First-principles data

Q: What does r2SCAN+U give for CuHg<sub>3</sub>O<sub>4</sub> (P2<sub>1</sub>/c, monoclinic) (remark: without scattering by spins)?
A: The lattice thermal conductivity along the a axis at room temperature from the Boltzmann transport equation with r2SCAN+U is 2.83 W m⁻¹ K⁻¹, the lattice contribution to the thermal conductivity along b at room temperature (Peierls–Boltzmann equation, r2SCAN with a Hubbard U correction) is 2.04 W m⁻¹ K⁻¹, the lattice thermal conductivity along the c axis at room temperature (BTE, r2SCAN+U) is 3.02 W m⁻¹ K⁻¹, the largest eigenvalue of κ<sub>lat</sub> (r2SCAN+U, phonon BTE, T = 300 K) is 3.28 W m⁻¹ K⁻¹ and the average lattice thermal conductivity of the isotopically pure crystal at room temperature (BTE, r2SCAN+U) is 2.63 W m⁻¹ K⁻¹.

Q: What does r2SCAN+U give for La<sub>5</sub>Mo<sub>2</sub>O<sub>12</sub> (C2, monoclinic) (remark: without scattering by spins)?
A: The lattice thermal conductivity along the a axis at room temperature from the Boltzmann transport equation with r2SCAN+U is 3.87 W m⁻¹ K⁻¹, the lattice contribution to the thermal conductivity along b at room temperature (Peierls–Boltzmann equation, r2SCAN with a Hubbard U correction) is 4.60 W m⁻¹ K⁻¹, the lattice thermal conductivity along the c axis at room temperature (BTE, r2SCAN+U) is 3.92 W m⁻¹ K⁻¹, the largest eigenvalue of κ<sub>lat</sub> (r2SCAN+U, phonon BTE, T = 300 K) is 4.88 W m⁻¹ K⁻¹ and the average lattice thermal conductivity of the isotopically pure crystal at room temperature (BTE, r2SCAN+U) is 4.23 W m⁻¹ K⁻¹.

Q: What does r2SCAN+U give for AgCuO<sub>2</sub> (C2/m, monoclinic) (remark: without scattering by electrons)?
A: The lattice thermal conductivity along the a axis at room temperature from the Boltzmann transport equation with r2SCAN+U is 2.23 W m⁻¹ K⁻¹, the lattice contribution to the thermal conductivity along b at room temperature (Peierls–Boltzmann equation, r2SCAN with a Hubbard U correction) is 25.38 W m⁻¹ K⁻¹, the lattice thermal conductivity along the c axis at room temperature (BTE, r2SCAN+U) is 6.32 W m⁻¹ K⁻¹, the largest eigenvalue of κ<sub>lat</sub> (r2SCAN+U, phonon BTE, T = 300 K) is 25.38 W m⁻¹ K⁻¹ and the average lattice thermal conductivity of the isotopically pure crystal at room temperature (BTE, r2SCAN+U) is 11.18 W m⁻¹ K⁻¹.

Q: What does r2SCAN+U give for Cu<sub>2</sub>Ge<sub>3</sub>O<sub>8</sub> (C2/m, monoclinic) (remark: without scattering by spins)?
A: The lattice thermal conductivity along the a axis at room temperature from the Boltzmann transport equation with r2SCAN+U is 9.51 W m⁻¹ K⁻¹, the lattice contribution to the thermal conductivity along b at room temperature (Peierls–Boltzmann equation, r2SCAN with a Hubbard U correction) is 12.02 W m⁻¹ K⁻¹, the lattice thermal conductivity along the c axis at room temperature (BTE, r2SCAN+U) is 12.27 W m⁻¹ K⁻¹, the largest eigenvalue of κ<sub>lat</sub> (r2SCAN+U, phonon BTE, T = 300 K) is 12.35 W m⁻¹ K⁻¹ and the average lattice thermal conductivity of the isotopically pure crystal at room temperature (BTE, r2SCAN+U) is 11.43 W m⁻¹ K⁻¹.

Q: What does r2SCAN+U give for Be<sub>2</sub>CoCuO<sub>4</sub> (R3m, rhombohedral)?
A: The lattice thermal conductivity along the a axis at room temperature from the Boltzmann transport equation with r2SCAN+U is 125.01 W m⁻¹ K⁻¹, the lattice contribution to the thermal conductivity along b at room temperature (Peierls–Boltzmann equation, r2SCAN with a Hubbard U correction) is 125.01 W m⁻¹ K⁻¹, the lattice thermal conductivity along the c axis at room temperature (BTE, r2SCAN+U) is 54.36 W m⁻¹ K⁻¹, the largest eigenvalue of κ<sub>lat</sub> (r2SCAN+U, phonon BTE, T = 300 K) is 125.01 W m⁻¹ K⁻¹, the thermal-conductivity-weighted median phonon mean free path Λ<sub>50</sub> at room temperature (Boltzmann transport, r2SCAN with Hubbard U) is 100.8 nm and the average lattice thermal conductivity of the isotopically pure crystal at room temperature (BTE, r2SCAN+U) is 104.33 W m⁻¹ K⁻¹.

Task: estimate the r2SCAN+U result for CuLuO<sub>3</sub> (Pnma, orthorhombic).
Answer: lattice thermal conductivity along the a axis at room temperature from the Boltzmann transport equation with r2SCAN+U 5.01 W m⁻¹ K⁻¹, lattice contribution to the thermal conductivity along b at room temperature (Peierls–Boltzmann equation, r2SCAN with a Hubbard U correction) 10.16 W m⁻¹ K⁻¹, lattice thermal conductivity along the c axis at room temperature (BTE, r2SCAN+U) 6.19 W m⁻¹ K⁻¹, largest eigenvalue of κ<sub>lat</sub> (r2SCAN+U, phonon BTE, T = 300 K) 10.16 W m⁻¹ K⁻¹, thermal-conductivity-weighted median phonon mean free path Λ<sub>50</sub> at room temperature (Boltzmann transport, r2SCAN with Hubbard U) 31.4 nm and average lattice thermal conductivity of the isotopically pure crystal at room temperature (BTE, r2SCAN+U) 7.17 W m⁻¹ K⁻¹

Task: estimate the r2SCAN+U result for Na2NiSnO4 (P2/m) (remark: without scattering by spins).
Answer: lattice thermal conductivity along the a axis at room temperature from the Boltzmann transport equation with r2SCAN+U 9.49 W m⁻¹ K⁻¹, lattice contribution to the thermal conductivity along b at room temperature (Peierls–Boltzmann equation, r2SCAN with a Hubbard U correction) 12.88 W m⁻¹ K⁻¹, lattice thermal conductivity along the c axis at room temperature (BTE, r2SCAN+U) 6.28 W m⁻¹ K⁻¹, largest eigenvalue of κ<sub>lat</sub> (r2SCAN+U, phonon BTE, T = 300 K) 12.88 W m⁻¹ K⁻¹ and average lattice thermal conductivity of the isotopically pure crystal at room temperature (BTE, r2SCAN+U) 9.51 W m⁻¹ K⁻¹

Task: estimate the r2SCAN+U result for O<sub>4</sub>Ti<sub>2</sub>V (Fdd2, orthorhombic) (remark: without scattering by spins).
Answer: lattice thermal conductivity along the a axis at room temperature from the Boltzmann transport equation with r2SCAN+U 9.66 W m⁻¹ K⁻¹, lattice contribution to the thermal conductivity along b at room temperature (Peierls–Boltzmann equation, r2SCAN with a Hubbard U correction) 8.41 W m⁻¹ K⁻¹, lattice thermal conductivity along the c axis at room temperature (BTE, r2SCAN+U) 12.86 W m⁻¹ K⁻¹, largest eigenvalue of κ<sub>lat</sub> (r2SCAN+U, phonon BTE, T = 300 K) 12.86 W m⁻¹ K⁻¹ and average lattice thermal conductivity of the isotopically pure crystal at room temperature (BTE, r2SCAN+U) 10.37 W m⁻¹ K⁻¹

Q: What does r2SCAN+U give for O<sub>6</sub>Pt<sub>2</sub>Ti (Pnnm, orthorhombic)?
A: The lattice thermal conductivity along the a axis at room temperature from the Boltzmann transport equation with r2SCAN+U is 13.78 W m⁻¹ K⁻¹, the lattice contribution to the thermal conductivity along b at room temperature (Peierls–Boltzmann equation, r2SCAN with a Hubbard U correction) is 16.80 W m⁻¹ K⁻¹, the lattice thermal conductivity along the c axis at room temperature (BTE, r2SCAN+U) is 41.28 W m⁻¹ K⁻¹, the largest eigenvalue of κ<sub>lat</sub> (r2SCAN+U, phonon BTE, T = 300 K) is 41.28 W m⁻¹ K⁻¹, the thermal-conductivity-weighted median phonon mean free path Λ<sub>50</sub> at room temperature (Boltzmann transport, r2SCAN with Hubbard U) is 72.3 nm and the average lattice thermal conductivity of the isotopically pure crystal at room temperature (BTE, r2SCAN+U) is 24.13 W m⁻¹ K⁻¹.

Task: estimate the r2SCAN+U result for F<sub>3</sub>OW (P2<sub>1</sub>2<sub>1</sub>2<sub>1</sub>, orthorhombic) (remark: without scattering by spins).
Answer: lattice thermal conductivity along the a axis at room temperature from the Boltzmann transport equation with r2SCAN+U 1.87 W m⁻¹ K⁻¹, lattice contribution to the thermal conductivity along b at room temperature (Peierls–Boltzmann equation, r2SCAN with a Hubbard U correction) 2.88 W m⁻¹ K⁻¹, lattice thermal conductivity along the c axis at room temperature (BTE, r2SCAN+U) 2.48 W m⁻¹ K⁻¹, largest eigenvalue of κ<sub>lat</sub> (r2SCAN+U, phonon BTE, T = 300 K) 2.88 W m⁻¹ K⁻¹ and average lattice thermal conductivity of the isotopically pure crystal at room temperature (BTE, r2SCAN+U) 2.42 W m⁻¹ K⁻¹

Task: estimate the r2SCAN+U result for MnO<sub>3</sub>Sc (P6<sub>3</sub>cm, hexagonal) (remark: without scattering by spins).
Answer: lattice thermal conductivity along the a axis at room temperature from the Boltzmann transport equation with r2SCAN+U 7.37 W m⁻¹ K⁻¹, lattice contribution to the thermal conductivity along b at room temperature (Peierls–Boltzmann equation, r2SCAN with a Hubbard U correction) 7.37 W m⁻¹ K⁻¹, lattice thermal conductivity along the c axis at room temperature (BTE, r2SCAN+U) 12.12 W m⁻¹ K⁻¹, largest eigenvalue of κ<sub>lat</sub> (r2SCAN+U, phonon BTE, T = 300 K) 12.12 W m⁻¹ K⁻¹ and average lattice thermal conductivity of the isotopically pure crystal at room temperature (BTE, r2SCAN+U) 8.96 W m⁻¹ K⁻¹

Q: What does r2SCAN+U give for Fe8O9 (P-1) (remark: without scattering by spins)?
A: The lattice thermal conductivity along the a axis at room temperature from the Boltzmann transport equation with r2SCAN+U is 3.95 W m⁻¹ K⁻¹, the lattice contribution to the thermal conductivity along b at room temperature (Peierls–Boltzmann equation, r2SCAN with a Hubbard U correction) is 4.21 W m⁻¹ K⁻¹, the lattice thermal conductivity along the c axis at room temperature (BTE, r2SCAN+U) is 4.00 W m⁻¹ K⁻¹, the largest eigenvalue of κ<sub>lat</sub> (r2SCAN+U, phonon BTE, T = 300 K) is 4.41 W m⁻¹ K⁻¹ and the average lattice thermal conductivity of the isotopically pure crystal at room temperature (BTE, r2SCAN+U) is 4.10 W m⁻¹ K⁻¹.

Task: estimate the r2SCAN+U result for CmVO<sub>4</sub> (I4<sub>1</sub>/a, tetragonal) (remark: without scattering by spins).
Answer: lattice thermal conductivity along the a axis at room temperature from the Boltzmann transport equation with r2SCAN+U 6.32 W m⁻¹ K⁻¹, lattice contribution to the thermal conductivity along b at room temperature (Peierls–Boltzmann equation, r2SCAN with a Hubbard U correction) 6.32 W m⁻¹ K⁻¹, lattice thermal conductivity along the c axis at room temperature (BTE, r2SCAN+U) 5.04 W m⁻¹ K⁻¹, largest eigenvalue of κ<sub>lat</sub> (r2SCAN+U, phonon BTE, T = 300 K) 6.32 W m⁻¹ K⁻¹ and average lattice thermal conductivity of the isotopically pure crystal at room temperature (BTE, r2SCAN+U) 5.90 W m⁻¹ K⁻¹

Q: What does r2SCAN+U give for Ge<sub>3</sub>Mn<sub>2</sub>O<sub>8</sub> (C2/m, monoclinic) (remark: without scattering by spins)?
A: The lattice thermal conductivity along the a axis at room temperature from the Boltzmann transport equation with r2SCAN+U is 9.51 W m⁻¹ K⁻¹, the lattice contribution to the thermal conductivity along b at room temperature (Peierls–Boltzmann equation, r2SCAN with a Hubbard U correction) is 10.85 W m⁻¹ K⁻¹, the lattice thermal conductivity along the c axis at room temperature (BTE, r2SCAN+U) is 13.60 W m⁻¹ K⁻¹, the largest eigenvalue of κ<sub>lat</sub> (r2SCAN+U, phonon BTE, T = 300 K) is 13.69 W m⁻¹ K⁻¹ and the average lattice thermal conductivity of the isotopically pure crystal at room temperature (BTE, r2SCAN+U) is 11.08 W m⁻¹ K⁻¹.

Task: estimate the r2SCAN+U result for Cr2TiV2O10 (Pc) (remark: without scattering by spins).
Answer: lattice thermal conductivity along the a axis at room temperature from the Boltzmann transport equation with r2SCAN+U 7.61 W m⁻¹ K⁻¹, lattice contribution to the thermal conductivity along b at room temperature (Peierls–Boltzmann equation, r2SCAN with a Hubbard U correction) 7.56 W m⁻¹ K⁻¹, lattice thermal conductivity along the c axis at room temperature (BTE, r2SCAN+U) 8.69 W m⁻¹ K⁻¹, largest eigenvalue of κ<sub>lat</sub> (r2SCAN+U, phonon BTE, T = 300 K) 8.73 W m⁻¹ K⁻¹ and average lattice thermal conductivity of the isotopically pure crystal at room temperature (BTE, r2SCAN+U) 7.97 W m⁻¹ K⁻¹